formula	space group	system	functional	largest lasting moment of a d shell in the paramagnet [μB]	largest instantaneous moment of a d shell [μB]
RuBa2H6	Fm-3m, no. 225	neutral interstitial oxygen atom, calculated in a cell of 36 atoms	PBEsol+DMFT	0.040	1.180